Computed values

Calculations on β-tridymite SiO2 with rSCAN yield a calculated E_gap of 5.97 eV. Experimentally, SiO2 (quartz, P3121) has a band gap of 9.0 eV (approximate).

With PBEsol, we obtain for PtAg3 [Pm-3m, No. 221] a DOS within ~0.2 eV of EF of 0.336 states/eV per atom and a mean carrier speed at the Fermi energy of 8.525 10⁵ m/s.

Calculations on half-Heusler TaFeSb [F-43m] with PBE yield a volume of 17.6 Å^3/atom.

Calculations on ZrTaAlC [P-3m1, No. 164] with r2SCAN yield a calculated E_gap of 0.00 eV.

With GFN1-xTB (tight binding), we obtain for PbSi2N4 [I-42d] a VRH shear modulus G of 64.65 GPa, a VRH Young's modulus of 167.3 GPa, a second-order elastic constant C11 of 201.1 GPa, a second-order elastic constant C12 of 101.1 GPa and a second-order elastic constant C13 of 104.2 GPa.

With MACE-MPA-0 (machine-learned potential), we obtain for HfGeSi2S8 [P3m1, No. 156] a volume of 43.2 Å^3/atom.

With PBEsol, we obtain for a free-standing 2D crystal of ZrS2 (strained -0.75% along both in-plane axes) an electron affinity (EA) of 5.37 eV.

With MACE-MPA-0 (machine-learned potential), we obtain for Ba2TiPbO6 [Amm2, No. 38] (under +6.75% shear between [001] and [010]) a strain-induced change in total energy of 7.082 meV/atom and a shearing stress of 1.998 GPa.